DFT results

We ran HISS on an O vacancy near the interface of amorphous Al2O3 on amorphous In3GaZn2O8 (5.2 Å into the amorphous Al2O3 from interface 1) (remark: one site in one model; shallow levels aren't counted; a nearby site is lower; a lower state of another sort isn't counted; a lower structure may be missing) and found that its equilibrium charge state over the entire bandgap of amorphous In3GaZn2O8 is 2 e. When O-deficient site (V_O) with 2 H added, close to the a-HfO2/a-In3GaZn2O8 interface (0.0 Å into the a-HfO2 from interface 2) is calculated with r²SCAN (remark: one site in one model; shallow levels aren't counted; the passivant doesn't stay bonded at the defect; a nearby site is lower; a lower state of another sort isn't counted; includes a wider rearrangement of the stack), the equilibrium charge state over the entire bandgap of amorphous In3GaZn2O8 is 4 e.